Calculations on TaNbCAs [No. 164] with DFT (r2SCAN) yield a shortest Ta–C distance of 2.22 Å, a shortest Nb–C distance of 2.23 Å and a shortest Ta–As distance of 2.66 Å. With DFT (r2SCAN), we obtain for MgZrSn [No. 129] a shortest Zr–Sn distance of 2.91 Å and a Mg–Mg nearest-neighbor distance of 2.92 Å. With r2SCAN+U, we obtain for PbNiPdO4 [No. 74] a shortest Pd–O distance of 2.03 Å, a shortest Ni–O distance of 2.10 Å and a shortest Pb–O distance of 2.22 Å. Calculations on C18H14CuN8 [No. 2] with r2SCAN+rVV10 yield a shortest C–H distance of 1.08 Å, a shortest C–N distance of 1.17 Å, a C–C nearest-neighbor distance of 1.33 Å and a shortest Cu–N distance of 1.96 Å. With r2SCAN+U+rVV10, we obtain for Rb2MgVBr6 [No. 166] a shortest Mg–Br distance of 2.64 Å, a shortest V–Br distance of 2.64 Å and a shortest Rb–Br distance of 3.72 Å. With DFT (r2SCAN), we obtain for Sc2Ni6C [No. 225] a shortest Ni–C distance of 1.91 Å and a shortest Sc–Ni distance of 2.65 Å. With r2SCAN+rVV10, we obtain for InIr4Te8 [No. 216] a shortest Ir–Te distance of 2.65 Å and a shortest In–Te distance of 2.80 Å. With r2SCAN+rVV10, we obtain for Na4BaSb2 [No. 166] a shortest Na–Sb distance of 3.04 Å and a shortest Ba–Sb distance of 3.72 Å. With r2SCAN+rVV10, we obtain for AlCl4 [No. 12] a Cl–Cl nearest-neighbor distance of 1.99 Å and a shortest Al–Cl distance of 2.32 Å. With r2SCAN+U, we obtain for Bi2CoRhO6 [No. 14] a shortest Rh–O distance of 2.00 Å, a shortest Co–O distance of 2.06 Å and a shortest Bi–O distance of 2.27 Å. Calculations on ZrVAg [No. 129] with DFT (r2SCAN) yield a V–V nearest-neighbor distance of 2.59 Å, an Ag–Ag nearest-neighbor distance of 2.87 Å and a shortest Zr–V distance of 2.89 Å. With DFT (r2SCAN), we obtain for CeAgAl3 [No. 107] a shortest Ag–Al distance of 2.52 Å and a shortest Ce–Al distance of 3.21 Å. Calculations on YAlGe [Cmcm] with DFT (r2SCAN) yield a shortest Al–Ge distance of 2.71 Å and a shortest Y–Ge distance of 2.95 Å. Calculations on Ca2AgGe2 [No. 12] with DFT (r2SCAN) yield a Ge–Ge nearest-neighbor distance of 2.48 Å, a shortest Ag–Ge distance of 2.63 Å and a shortest Ca–Ge distance of 3.10 Å. With DFT (r2SCAN), we obtain for FeZn3 [No. 194] a Zn–Zn nearest-neighbor distance of 2.60 Å and a shortest Fe–Zn distance of 2.64 Å. With DFT (r2SCAN), we obtain for KPuSn2F8 [No. 2] a shortest Sn–F distance of 2.05 Å, a shortest Pu–F distance of 2.21 Å and a shortest K–F distance of 2.61 Å.